We ran PBE+D3(BJ) on CdZrO2Br2 in P4mm (at p = 1 GPa) (remark: doubtful) and found that its directionally averaged hole effective mass (harmonic mean) is 1.554 mₑ.
When sillimanite (Al2SiO5) in Pnma (ε_biax = +1.6% in the (100) plane) is calculated with DFT-PBEsol, the directionally averaged hole effective mass (harmonic mean) is 2.426 mₑ, the elastic strain energy is 4.847 meV atom⁻¹ and the average in-plane stress (tensile positive) is 4.769 GPa.
When YGaN2 in P-4m2 is calculated with DFT-PBEsol, the directionally averaged hole effective mass (harmonic mean) is 1.358 mₑ, the arithmetic mean of the Voigt and Reuss shear moduli is 32.60 GPa, the Hill Young's modulus EH is 90.59 GPa, the elastic modulus C11 is 224.8 GPa and the elastic modulus C12 is 67.53 GPa.
When InGaSe2 in R3m is calculated with PBE+D3(BJ), the directionally averaged hole effective mass (harmonic mean) is 0.121 mₑ.
When ScBN2 in P3m1 is calculated with DFT-PBEsol, the directionally averaged hole effective mass (harmonic mean) is 0.983 mₑ.
We ran r2SCAN+D3(BJ) on La2GeCl2 in R-3m and found that its directionally averaged hole effective mass (harmonic mean) is 0.879 mₑ, its arithmetic mean of the Voigt and Reuss shear moduli is 15.32 GPa, its Hill Young's modulus EH is 38.70 GPa, its elastic modulus C11 is 81.03 GPa and its elastic modulus C12 is 22.62 GPa.
When YSc2In2N5 in R-3m (-2% uniaxial strain parallel to [1-100]) is calculated with DFT-PBEsol, the directionally averaged hole effective mass (harmonic mean) is 0.421 mₑ, the elastic strain energy is 5.025 meV atom⁻¹ and the uniaxial normal stress (compression negative) is -6.358 GPa.
We ran DFT-r2SCAN on Cs3TaO8 in I-42m (remark: doubtful) and found that its directionally averaged hole effective mass (harmonic mean) is 5.201 mₑ.
When YScAlN3 in Imm2 (+1.2% uniaxial strain parallel to [001]) is calculated with DFT-PBEsol, the directionally averaged hole effective mass (harmonic mean) is 0.386 mₑ, the elastic strain energy is 1.795 meV atom⁻¹ and the uniaxial normal stress (compression negative) is 4.274 GPa.
We ran DFT-PBEsol on ordered Mg0.2Zn0.8Te in R3m and found that its directionally averaged hole effective mass (harmonic mean) is 0.214 mₑ.
When ordered AlP0.4As0.6 in Imm2 (constrained to the Ga5P2As3 lattice) is calculated with WC, the directionally averaged hole effective mass (harmonic mean) is 0.310 mₑ.
When an atomically thin sheet of Bi2InSbTe6 is calculated with DFT-r2SCAN (remark: doubtful), the directionally averaged hole effective mass (harmonic mean) is 1.022 mₑ.
When Al2SnWO8 in Cm (+2.25% [100]/[010] shear strain) is calculated with DFT-PBE (remark: doubtful), the directionally averaged hole effective mass (harmonic mean) is 5.284 mₑ.
When ZrTi3O8 in C222 (+2% uniaxial strain along [001], other dimensions held) is calculated with GFN1-xTB (tight binding) (remark: doubtful), the directionally averaged hole effective mass (harmonic mean) is 3.213 mₑ.
When a sheet of Ge2PtS3Se3 is calculated with DFT-PBE, the directionally averaged hole effective mass (harmonic mean) is 0.349 mₑ.
We ran rev-vdW-DF2 on W3MoSe6Te2 in P3m1 (ε_biax = -0.75% in the (0001) plane) and found that its directionally averaged hole effective mass (harmonic mean) is 1.041 mₑ.
We ran DFT-r2SCAN on BaSrHfTiO6 in Cm (-1% uniaxial strain parallel to [001]) (remark: doubtful) and found that its directionally averaged hole effective mass (harmonic mean) is 1.221 mₑ.
We ran PBEsol+SOC on antifluorite Na2Se in Fm-3m (ε_biax = +2% in the (110) plane) and found that its directionally averaged hole effective mass (harmonic mean) is 0.704 mₑ.
We ran DFT (LDA) on Zn4GeSi3N8 in P-4 (ε_biax = +1.6% in the (110) plane) (remark: doubtful) and found that its directionally averaged hole effective mass (harmonic mean) is 1.470 mₑ.
We ran DFT (LDA) on Pb5Se2Te3 in C2/m (+1% biaxial strain in the (001) plane) (remark: doubtful: the gap is so narrow that the bands may be inverted) and found that its directionally averaged hole effective mass (harmonic mean) is 0.078 mₑ.
When InCu7O4 in C2/m is calculated with DFT-PBE, the directionally averaged hole effective mass (harmonic mean) is 1.442 mₑ.
When Ga5AlP6 in C222 is calculated with GLLB-SC, the directionally averaged hole effective mass (harmonic mean) is 0.264 mₑ.
When cubic K2TeCl6 in Fm-3m (at p = 4 GPa) is calculated with DFT-r2SCAN, the directionally averaged hole effective mass (harmonic mean) is 1.356 mₑ.
We ran DFT-PBEsol on MgCd2ZnS4 in P3m1 and found that its directionally averaged hole effective mass (harmonic mean) is 0.432 mₑ, its arithmetic mean of the Voigt and Reuss shear moduli is 19.50 GPa, its Hill Young's modulus EH is 53.05 GPa, its elastic modulus C11 is 88.92 GPa and its elastic modulus C12 is 51.48 GPa.